DFT results

At the r²SCAN+rVV10 level, Mg<sub>2</sub>SbI (space group R-3m) shows a formation energy of -0.73 eV per atom.
At the r2SCAN meta-GGA level, Ac2BiI (space group R-3m) shows a formation energy of -1.18 eV per atom.
According to r2SCAN meta-GGA, CeRaO<sub>3</sub> (space group Pm-3m) has a density of 7.68 g/cm³, an energy above competing phases of 12 meV/atom and a cohesive energy of 6.15 eV/atom.
According to r2SCAN meta-GGA, Ag2Al (space group Pnma) has a density of 8.14 g/cm³, an energy above competing phases of 7 meV/atom, a cohesive energy of 3.16 eV/atom and a states at Fermi level of 0.27 per eV per atom. Measurements on Ag2Al (Mg type (hP2), P63/mmc) find a density of 8.12 g/cm³.
According to r²SCAN+rVV10, Mg(BF4)2 (space group P1) (remark: without LO-TO splitting) has a highest zone-center phonon frequency of 1243 cm⁻¹.
At the r2SCAN meta-GGA level, TlAuZr (space group F-43m) shows a density of 11.83 g/cm³, an energy above competing phases of 41 meV/atom and a cohesive energy of 4.09 eV/atom.
According to r2SCAN meta-GGA, Ba<sub>3</sub>O<sub>4</sub> (space group Imm2) has a static dielectric constant of 19.8.
According to r2SCAN meta-GGA, Sn<sub>2</sub>NiAc (space group Cmcm) has a formation energy of -0.66 eV per atom.